Computed values

C8H20Br4N2Pb [No. 14] | r2SCAN+rVV10 | m*h,∥c 0.33 m_e | b-axis hole effective mass 0.34 m_e
CaY2Au4Zn [No. 166] | r2SCAN | reflectivity for light of wavelength 450 nm 51 % | reflectivity for light of wavelength 550 nm 55 % | reflectivity for light of wavelength 633 nm 61 % | reflectivity for light of wavelength 650 nm 63 %
Ag2CuAuF6 [No. 2] | HSE06 | maximum magnitude of the atomic-sphere moment μ(Cu) 0.80 Bohr magnetons | maximum magnitude of the atomic-sphere moment μ(Au) 0.58 Bohr magnetons
CoPtZn2 [No. 123] | r2SCAN | mean atomic volume 13.3 Å³/atom
Fe5Ge2 [No. 12] | r2SCAN | average Fe Bader charge 0.15 e | average Ge Bader charge -0.37 e
RbMnSbI6 [No. 149] | r2SCAN+U+rVV10 | ab-plane effective electron mass 1.3 m_e | electron effective mass along the c axis 0.95 m_e
Tl2CeNpSe4 [P2/m] | r2SCAN+rVV10 | on-site magnetic moment m_Ce 1.01 Bohr magnetons
ordered Rb0.5Li0.5BiMo2O8 [No. 15] | r2SCAN | calculated energy band gap 3.17 eV
PdU2S4 [Fdd2] | r2SCAN | average QTAIM atomic volume of Pd 18.8 Å^3 | average QTAIM atomic volume of U 19.0 Å^3 | average QTAIM atomic volume of S 23.5 Å^3
Ba4IrIn [C2/c] | r2SCAN | minimum barium–iridium bond distance d_min 3.10 Å | minimum barium–indium bond distance d_min 3.65 Å
Pd8Te2Se [C2/m] | r2SCAN | imaginary part of the dielectric constant due to interband transitions at 0.5 eV 67 | imaginary part of the dielectric constant due to interband transitions at 0.75 eV 50 | imaginary part of the dielectric constant due to interband transitions at 1 eV 40 | imaginary part of the dielectric constant due to interband transitions at 1.25 eV 31 | imaginary part of the dielectric constant due to interband transitions at 1.5 eV 22 | imaginary part of the dielectric constant due to interband transitions at 2 eV 18
Ni5Ti(PO4)6 [No. 146] | r2SCAN+U | Ni 3d PDOS at EF (states/eV/Ni atom) 0.22 | Ti 3d PDOS at EF (states/eV/Ti atom) 0.014 | P 3p PDOS at EF (states/eV/P atom) 0.008 | O 2p PDOS at EF (states/eV/O atom) 0.21
NiMn2SnO6 [No. 1] | r2SCAN+U | hole mass 11° off the (010) normal 1.1 m_e | hole effective mass at 13° from the c axis 2.9 m_e | hole effective mass at 22 degrees from the direction perpendicular to the bc plane 4.3 m_e
rhombohedral LaGaO3 [R-3c] | r2SCAN | splitting of the top two valence bands 0.16 eV
MgRh2Al3 [Cmcm] | r2SCAN | DOS(EF) 0.28 per eV per atom
Ca3Fe2(SeO3)6 [No. 167] | r2SCAN+U shifted to the HSE06 gap | long-wavelength limit of the optical refractive index n∞ 1.90 | high-frequency relative permittivity 3.62 | refractive index at a wavelength of 589 nm 1.96 | birefringence in the long-wavelength limit 0.121 | birefringence value (Δn) at λ = 589 nm 0.132 | Abbe number 22